Calculated properties

Br5IrThY3 [No. 8] by r²SCAN+rVV10 => majority-minus-minority spin polarisation of the current 0.0 %, square root of the Fermi-surface average of v_F² 1.92 10⁵ m/s, minimum directional plasma frequency 0.35 eV, resistivity scaling figure of merit ρ_0 × λ 60.8 10⁻¹⁶ Ω m², resistivity × electron MFP, best axis 23.1 10⁻¹⁶ Ω m², worst-axis ρλ product 547.8 10⁻¹⁶ Ω m²
Sc5Tl3 [No. 193] by GGA-PBEsol => majority-minus-minority spin polarisation of the current 0.0 %
Cu4Ga3Nb6 [No. 12] by r²SCAN => majority-minus-minority spin polarisation of the current 0.0 %, minimum directional plasma frequency 2.50 eV, max. eigenvalue of the ω_p tensor 2.94 eV, resistivity scaling figure of merit ρ_0 × λ 20.0 10⁻¹⁶ Ω m², resistivity × electron MFP, best axis 17.1 10⁻¹⁶ Ω m², worst-axis ρλ product 23.0 10⁻¹⁶ Ω m²
Al2CaSi2 [No. 164] by r²SCAN => majority-minus-minority spin polarisation of the current 0.0 %
Ir3Y5 [No. 193] by r²SCAN => majority-minus-minority spin polarisation of the current 0.0 %, minimum directional plasma frequency 1.98 eV, max. eigenvalue of the ω_p tensor 2.23 eV, resistivity scaling figure of merit ρ_0 × λ 32.7 10⁻¹⁶ Ω m², resistivity × electron MFP, best axis 27.0 10⁻¹⁶ Ω m², worst-axis ρλ product 36.6 10⁻¹⁶ Ω m²
C3O5Ti7 [No. 156] by r²SCAN+rVV10 => majority-minus-minority spin polarisation of the current -28 %, square root of the Fermi-surface average of v_F² 3.11 10⁵ m/s, minimum directional plasma frequency 0.21 eV, resistivity scaling figure of merit ρ_0 × λ 15.0 10⁻¹⁶ Ω m², resistivity × electron MFP, best axis 10.0 10⁻¹⁶ Ω m², max. eigenvalue of the ω_p tensor 4.30 eV
Pr3Pt2 [No. 148] by r²SCAN+rVV10 => majority-minus-minority spin polarisation of the current 0.0 %, square root of the Fermi-surface average of v_F² 2.20 10⁵ m/s, minimum directional plasma frequency 2.11 eV, resistivity scaling figure of merit ρ_0 × λ 26.7 10⁻¹⁶ Ω m², resistivity × electron MFP, best axis 26.1 10⁻¹⁶ Ω m², worst-axis ρλ product 26.9 10⁻¹⁶ Ω m²
BaTh2Se6 [Immm] by r²SCAN+rVV10 => majority-minus-minority spin polarisation of the current 0.0 %
LiScZn4 [No. 47] by r²SCAN+rVV10 => majority-minus-minority spin polarisation of the current 0.0 %, square root of the Fermi-surface average of v_F² 6.40 10⁵ m/s, minimum directional plasma frequency 3.22 eV, resistivity scaling figure of merit ρ_0 × λ 16.0 10⁻¹⁶ Ω m², resistivity × electron MFP, best axis 10.8 10⁻¹⁶ Ω m², worst-axis ρλ product 26.9 10⁻¹⁶ Ω m²
Au4Bi2Zn3 [No. 139] by r²SCAN+rVV10 => majority-minus-minority spin polarisation of the current 0.0 %, square root of the Fermi-surface average of v_F² 9.34 10⁵ m/s, minimum directional plasma frequency 4.23 eV, resistivity scaling figure of merit ρ_0 × λ 16.8 10⁻¹⁶ Ω m², resistivity × electron MFP, best axis 14.3 10⁻¹⁶ Ω m², worst-axis ρλ product 25.9 10⁻¹⁶ Ω m²
In3Y5 [No. 193] by r²SCAN => majority-minus-minority spin polarisation of the current 0.0 %, minimum directional plasma frequency 1.61 eV, max. eigenvalue of the ω_p tensor 1.65 eV, resistivity scaling figure of merit ρ_0 × λ 33.1 10⁻¹⁶ Ω m², resistivity × electron MFP, best axis 30.6 10⁻¹⁶ Ω m², worst-axis ρλ product 34.5 10⁻¹⁶ Ω m²
Ba6AgInN2 [P-6m2] by r²SCAN => majority-minus-minority spin polarisation of the current 0.0 %, minimum directional plasma frequency 1.15 eV, max. eigenvalue of the ω_p tensor 2.28 eV, resistivity scaling figure of merit ρ_0 × λ 38.3 10⁻¹⁶ Ω m², resistivity × electron MFP, best axis 29.8 10⁻¹⁶ Ω m², worst-axis ρλ product 88.5 10⁻¹⁶ Ω m²
NbW2Te3 [P21/m] by r²SCAN+rVV10 => majority-minus-minority spin polarisation of the current 0.0 %, square root of the Fermi-surface average of v_F² 2.76 10⁵ m/s, minimum directional plasma frequency 1.20 eV, resistivity scaling figure of merit ρ_0 × λ 48.4 10⁻¹⁶ Ω m², resistivity × electron MFP, best axis 24.6 10⁻¹⁶ Ω m², worst-axis ρλ product 98.9 10⁻¹⁶ Ω m²
Cs2Rh2Cd4Br [P4/mmm] by r²SCAN => majority-minus-minority spin polarisation of the current 0.0 %, minimum directional plasma frequency 0.35 eV, max. eigenvalue of the ω_p tensor 3.66 eV, resistivity scaling figure of merit ρ_0 × λ 30.9 10⁻¹⁶ Ω m², resistivity × electron MFP, best axis 20.8 10⁻¹⁶ Ω m², square root of the Fermi-surface average of v_F² 5.19 10⁵ m/s
LuTe [No. 187] by r²SCAN+rVV10 => majority-minus-minority spin polarisation of the current 3 %, square root of the Fermi-surface average of v_F² 4.92 10⁵ m/s, minimum directional plasma frequency 2.83 eV, resistivity scaling figure of merit ρ_0 × λ 30.6 10⁻¹⁶ Ω m², resistivity × electron MFP, best axis 25.4 10⁻¹⁶ Ω m², worst-axis ρλ product 34.1 10⁻¹⁶ Ω m²
RhTi2 [No. 139] by r²SCAN => majority-minus-minority spin polarisation of the current 0.0 %, minimum directional plasma frequency 3.25 eV, max. eigenvalue of the ω_p tensor 4.29 eV, resistivity scaling figure of merit ρ_0 × λ 15.0 10⁻¹⁶ Ω m², resistivity × electron MFP, best axis 13.0 10⁻¹⁶ Ω m², worst-axis ρλ product 21.9 10⁻¹⁶ Ω m²
Ni2B [I4/mcm] by r²SCAN => majority-minus-minority spin polarisation of the current 0.0 %, minimum directional plasma frequency 4.69 eV, max. eigenvalue of the ω_p tensor 5.79 eV, resistivity scaling figure of merit ρ_0 × λ 7.8 10⁻¹⁶ Ω m², resistivity × electron MFP, best axis 5.8 10⁻¹⁶ Ω m², worst-axis ρλ product 9.3 10⁻¹⁶ Ω m²
CuScSn [No. 216] by r²SCAN => majority-minus-minority spin polarisation of the current 0.0 %, minimum directional plasma frequency 1.49 eV, max. eigenvalue of the ω_p tensor 1.49 eV, resistivity scaling figure of merit ρ_0 × λ 76.5 10⁻¹⁶ Ω m², resistivity × electron MFP, best axis 76.5 10⁻¹⁶ Ω m², worst-axis ρλ product 76.5 10⁻¹⁶ Ω m²
B2 ScRu [Pm-3m] by r²SCAN+rVV10 => majority-minus-minority spin polarisation of the current 0.0 %, square root of the Fermi-surface average of v_F² 7.05 10⁵ m/s, minimum directional plasma frequency 7.70 eV, resistivity scaling figure of merit ρ_0 × λ 6.4 10⁻¹⁶ Ω m², resistivity × electron MFP, best axis 6.4 10⁻¹⁶ Ω m², worst-axis ρλ product 6.4 10⁻¹⁶ Ω m²
Li5Zn2Al5H4 [R-3m] by r²SCAN+rVV10 => majority-minus-minority spin polarisation of the current 0.0 %, square root of the Fermi-surface average of v_F² 9.62 10⁵ m/s, minimum directional plasma frequency 0.76 eV, resistivity scaling figure of merit ρ_0 × λ 16.1 10⁻¹⁶ Ω m², resistivity × electron MFP, best axis 10.9 10⁻¹⁶ Ω m², worst-axis ρλ product 450.1 10⁻¹⁶ Ω m²
PdSbSe [No. 198] by r²SCAN => majority-minus-minority spin polarisation of the current 0.0 %
Au3Cd5Ti4 [No. 123] by r²SCAN+rVV10 => majority-minus-minority spin polarisation of the current 0.0 %, square root of the Fermi-surface average of v_F² 5.80 10⁵ m/s, minimum directional plasma frequency 3.13 eV, resistivity scaling figure of merit ρ_0 × λ 19.7 10⁻¹⁶ Ω m², resistivity × electron MFP, best axis 18.1 10⁻¹⁶ Ω m², worst-axis ρλ product 24.0 10⁻¹⁶ Ω m²
BaNRh [No. 123] by PBE+D3 => majority-minus-minority spin polarisation of the current 0.0 %, ħω_p,max − ħω_p,min 7.56 eV
Nb6PbS8 [No. 147] by r²SCAN+rVV10 => majority-minus-minority spin polarisation of the current 0.0 %, square root of the Fermi-surface average of v_F² 4.66 10⁵ m/s, minimum directional plasma frequency 0.60 eV, resistivity scaling figure of merit ρ_0 × λ 50.9 10⁻¹⁶ Ω m², resistivity × electron MFP, best axis 18.1 10⁻¹⁶ Ω m², worst-axis ρλ product 528.8 10⁻¹⁶ Ω m²
CHf2Sb2 [No. 164] by r²SCAN+rVV10 => majority-minus-minority spin polarisation of the current 0.0 %, square root of the Fermi-surface average of v_F² 9.43 10⁵ m/s, minimum directional plasma frequency 1.06 eV, resistivity scaling figure of merit ρ_0 × λ 16.5 10⁻¹⁶ Ω m², resistivity × electron MFP, best axis 11.3 10⁻¹⁶ Ω m², worst-axis ρλ product 242.5 10⁻¹⁶ Ω m²
Sc2Zn5 [No. 127] by r²SCAN+rVV10 => majority-minus-minority spin polarisation of the current 0.0 %, square root of the Fermi-surface average of v_F² 4.52 10⁵ m/s, minimum directional plasma frequency 4.14 eV, resistivity scaling figure of merit ρ_0 × λ 13.0 10⁻¹⁶ Ω m², resistivity × electron MFP, best axis 10.2 10⁻¹⁶ Ω m², worst-axis ρλ product 15.1 10⁻¹⁶ Ω m²
ordered BaGe2.5Si0.5 [No. 38] by r²SCAN+rVV10 => majority-minus-minority spin polarisation of the current 0.0 %, square root of the Fermi-surface average of v_F² 9.96 10⁵ m/s, minimum directional plasma frequency 2.69 eV, resistivity scaling figure of merit ρ_0 × λ 16.8 10⁻¹⁶ Ω m², resistivity × electron MFP, best axis 7.8 10⁻¹⁶ Ω m², worst-axis ρλ product 40.6 10⁻¹⁶ Ω m²
YZrNi2Ge4 [Immm] by r²SCAN => majority-minus-minority spin polarisation of the current 0.0 %, minimum directional plasma frequency 2.62 eV, max. eigenvalue of the ω_p tensor 3.82 eV, resistivity scaling figure of merit ρ_0 × λ 24.5 10⁻¹⁶ Ω m², resistivity × electron MFP, best axis 18.6 10⁻¹⁶ Ω m², worst-axis ρλ product 33.1 10⁻¹⁶ Ω m²
Pr2PtSi3 [P6/mmm] by r²SCAN+rVV10 => majority-minus-minority spin polarisation of the current 0.0 %, square root of the Fermi-surface average of v_F² 4.69 10⁵ m/s, minimum directional plasma frequency 3.36 eV, resistivity scaling figure of merit ρ_0 × λ 21.2 10⁻¹⁶ Ω m², resistivity × electron MFP, best axis 19.4 10⁻¹⁶ Ω m², worst-axis ρλ product 22.2 10⁻¹⁶ Ω m²
BeNiTa4 [No. 124] by r²SCAN => majority-minus-minority spin polarisation of the current 0.0 %, minimum directional plasma frequency 3.06 eV, max. eigenvalue of the ω_p tensor 3.15 eV, resistivity scaling figure of merit ρ_0 × λ 15.3 10⁻¹⁶ Ω m², resistivity × electron MFP, best axis 13.8 10⁻¹⁶ Ω m², worst-axis ρλ product 16.2 10⁻¹⁶ Ω m²
Bi4Na2PdSr [No. 129] by r²SCAN+rVV10 => majority-minus-minority spin polarisation of the current 0.0 %, square root of the Fermi-surface average of v_F² 9.37 10⁵ m/s, minimum directional plasma frequency 1.84 eV, resistivity scaling figure of merit ρ_0 × λ 14.6 10⁻¹⁶ Ω m², resistivity × electron MFP, best axis 10.3 10⁻¹⁶ Ω m², worst-axis ρλ product 88.5 10⁻¹⁶ Ω m²
BaSe3Ti [No. 194] by r²SCAN => majority-minus-minority spin polarisation of the current 0.0 %